First-principles data

rhombohedral Sr₃Pt₈In in #160 by r²SCAN => shear elastic modulus 52.4 GPa, Young modulus 140 GPa, negative ratio of transverse to axial strain 0.33, ρ 13.8 g/cm3, bulk modulus B 138 GPa, universal elastic anisotropy (AU) 0.12
tetragonal Mg₂AgGa₅ in #139 by r²SCAN => enthalpy of formation 0.02 eV per atom
tetragonal MgRuSn in #107, 99Ru Mössbauer parameters by r²SCAN => Ru Mössbauer shift δ (w.r.t. Ru metal) -0.66 mm/s, Ru quadrupole interaction eQV_zz -0.60 mm/s, EFG Vzz (Ru) -7.78 ×10²¹ V/m², asymmetry parameter of the electric field gradient at Ru 0.00
tetragonal Ca₄Ag₃Bi₈ in #115 by r²SCAN+rVV10 => Ag 4d PDOS per atom integrated over occupied states 9.8, EF-referenced center of mass of the occupied Ag 4d partial DOS -5.00 eV, Bi 6s PDOS per atom integrated over occupied states 1.9, EF-referenced center of mass of the occupied Bi 6s partial DOS -10.81 eV, Bi 6p PDOS per atom integrated over occupied states 3.8, EF-referenced center of mass of the occupied Bi 6p partial DOS -2.29 eV
monoclinic Sr₂CdWO₆ by r²SCAN => 11 component of the elastic stiffness tensor in Voigt notation 206 GPa, 12 component of the elastic stiffness tensor in Voigt notation 108 GPa, 13 component of the elastic stiffness tensor in Voigt notation 102 GPa, 22 component of the elastic stiffness tensor in Voigt notation 195 GPa, 23 component of the elastic stiffness tensor in Voigt notation 99.0 GPa, 33 component of the elastic stiffness tensor in Voigt notation 212 GPa
tetragonal PrNi₂B₂C in #139 by r²SCAN => (ρλ)_max (worst transport axis) 19.2 ×10⁻¹⁶ Ω m²
ScPdAgAu in I-4m2 by r²SCAN => Au 5d PDOS per atom integrated over occupied states 9.6, EF-referenced center of mass of the occupied Au 5d partial DOS -5.15 eV
Sc3GaO in Pm-3m by r²SCAN => CIELAB lightness 78, a* value -3, CIELAB b* -2, chroma in the CIE L*a*b* colour space 4